DFT results

compound; space group; case; functional; result
CoBi2O6; P-31m, #162; -; r2SCAN; heat of formation -0.89 eV per atom
ZrCd2; I41/amd, #141; -2.25% biaxial strain in the (001) plane; r2SCAN; V/N 21.0 Å3/atom
NaLaRuH6; F-43m, #216; -; r2SCAN; V/N 10.7 Å3/atom
Y2NiPtGa4Al8; I4/mmm, #139; -; r2SCAN; theoretical electronic band gap 0.00 eV